CaSn2O3 (space group Pnma), sheet, 1 layer; MS0; calculated electronic band gap 2.4 eV